Computed values

Compound; Symmetry; System; Functional; Proportion of the equilibrium crystal habit covered by {001} faces [%]
TlYTe4; P4/nbm; face: (0 0 1); r2SCAN+rVV10; 37
zirconium silicon sulfide; No. 129; face: (0 0 1); r²SCAN; 63